Calculated properties

Task: estimate the PBEsol ΔSCF on r²SCAN+rVV10 geometries result for a C atom (in C3H9HfO3; bonded to 3 H and O; one of 3 alike) of the adsorbed product of the step O-H* + Hf(OMe)4 → O-Hf(OMe)3* + MeOH on α-cristobalite SiO₂ (101) with silanol number αOH = 4.9 nm⁻² (single silanols) (coverage = 0.61/nm2) (remark: its lab check passed, but had no case like this; the product may have lower forms).
Answer: C 1s binding energy (referenced to the vacuum level of the adsorbate-free surface, calibrated to one measured line) 291.96 eV